First-principles data

At the PBEsol level, Mo2AsB in P-6m2 (on the lattice of Mo2AsP) shows an electronic DOS in a window of about ±0.2 eV centered on the Fermi energy of 0.468 states/eV per atom, an average v$_{F}$ of 3.983 10⁵ m/s, an intraband plasma frequency ω$_{p}$ (isotropic average) of 3.827 eV, an intraband plasma energy for polarisation parallel to the basal plane of 3.812 eV, an unscreened plasma frequency along c of 3.858 eV and a mean ρ$_{0}$ × λ over crystal directions of 14.94 10⁻¹⁶ Ω m².
At the PBEsol level, ordered PbTe$_{0.5}$Se$_{0.5}$ in P4/mmm shows a volumetric mass density of 8.318 g/cm^3, a nearest-neighbor distance averaged over all atoms of 3.140 angstrom, an average distance d$_{avg}$ from Se to the 6 nearest atoms of 3.141 angstrom and an average distance d$_{avg}$ from Te to the 6 nearest atoms of 3.141 angstrom.
At the LDA level, TiMoN$_{2}$ in P$\bar{6}$m2 shows an electronic DOS in a window of about ±0.2 eV centered on the Fermi energy of 0.367 states/eV per atom and an average v$_{F}$ of 2.095 10⁵ m/s.
According to LDA, 6H-SiC in P63mc (+0.8% uniaxial strain along [0001]) has a calculated band gap of 1.94 eV. In experiments on unstrained SiC (6H, P63mc), the band gap is 3.02 eV (low temperature).